r2SCAN run on (0001) Mg2Pd4InSn surface (R-3m, No. 166) finished: surface energy σ = 1.2 J/m^2
r2SCAN run on (10-1) Y3Pt4Al7 surface (C2/m, No. 12) finished: surface energy σ = 1.5 J/m^2
r2SCAN run on ScW3N6 (P63/mcm), (11-24) surface finished: surface energy σ = 1.3 J/m^2
r2SCAN run on (110) MgBAsO5 surface (P21/c, No. 14) finished: surface energy σ = 0.9 J/m^2
r2SCAN run on PbIn6Hf(BO3)8 (R-3), (01-12) surface finished: surface energy σ = 0.9 J/m^2
PBEsol run on HfSi (Cmcm), (101) surface finished: surface energy σ = 1.8 J/m^2
r2SCAN+rVV10 run on (0001) LiBiTeI2 surface (P3m1, No. 156), same facet, different termination finished: surface energy σ = 0.1 J/m^2
r2SCAN run on (010) LiCuAl2Ge4N8 surface (P1, No. 1) finished: surface energy σ = 1.8 J/m^2
r2SCAN run on (110) BeGeAs2 surface (Pna21, No. 33) (remark: may be polar) finished: surface energy σ = 0.8 J/m^2
LDA run on (0001) LaAg35 surface (P-6m2, No. 187) finished: surface energy σ = 1.1 J/m^2
r2SCAN run on (100) aluminium selenide surface (Cc, No. 9) (remark: perhaps lowered by a distortion) finished: surface energy σ = 0.5 J/m^2
r2SCAN+U+rVV10 run on (001) Fe2O(NO3)4 surface (C2, No. 5) finished: surface energy σ = 0.2 J/m^2